According to rev-vdW-DF2, NbCp adsorbed on Si-terminated NbSi2(10-12) precovered with 15.6 Si per nm² (A = 1.53 nm²) (remark: the layer is metastable) has a nearest surface Si distance from adsorbate Nb of 2.64 angstrom, a longest niobium-carbon bond length in the adsorbate of 2.46 angstrom and a largest C-C bond length inside the adsorbate of 1.43 angstrom.